Computed values

compound	space group	theory	remark	result
Al$_{5}$As$_{2}$Sb$_{3}$	#160	DFT (r2SCAN)	-	cell parameter a 4.228 Å; cell length c 51.85 Å; theoretical density 4.034 g/cm3; average nearest-neighbor distance 2.554 Å
CaPt$_{3}$Ga$_{4}$	#123	hybrid DFT (HSE06)	without LO-TO splitting	maximum zone-center phonon frequency (no LO-TO splitting) 205 1/cm